Compound	Space group	Case	Functional	Remark	Transverse orbital magnetoresistance Δρ/ρ at Bλ = 100 T nm (averaged over three axes) [%]	Transverse orbital magnetoresistance Δρ/ρ at Bλ = 1000 T nm (averaged over three axes) [%]	Longitudinal orbital magnetoresistance Δρ/ρ at Bℓ = 100 T nm, averaged over three axes [%]	Longitudinal orbital magnetoresistance Δρ/ρ at Bℓ = 1000 T nm, averaged over three axes [%]
TaZn2	P63/mmc	r2SCAN structure	r2SCAN + spin-orbit coupling + Boltzmann transport with a constant mean free path	not checked against measurements	1.6	52	0.51	12